Computed values

| Compound | Space group | Functional | Volume per atom [Å³ per atom] |
|---|---|---|---|
| VFeSb | F-43m | GGA-PBEsol | 15.6 |
| Cs2TlVO4 | Imm2 | r2SCAN meta-GGA | 22.7 |
| Cl2 In1 Tl1 | No. 166 | r2SCAN+rVV10 | 31.9 |
| Cs2Rb3AgSb2 | R-3m | r2SCAN+rVV10 | 41.8 |